DFT results

When the reaction SiH2I2* → SiHI2* + H* on Si-terminated NiSi2(111) precovered with 7.8 CO per nm² (1.15 nm² cell) is calculated with r2SCAN+rVV10//rev-vdW-DF2 (remark: the same calculation in rev-vdW-DF2 missed its lab check on clean surfaces' barriers; the layer has a lower arrangement that the search missed; the surface itself rearranges; counts from the reactant's rearranged layer; the top may be too high, as its layer is in a higher form than the reactant's; the layer is metastable), the energy of the transition state relative to the gas-phase reactant is 0.52 eV.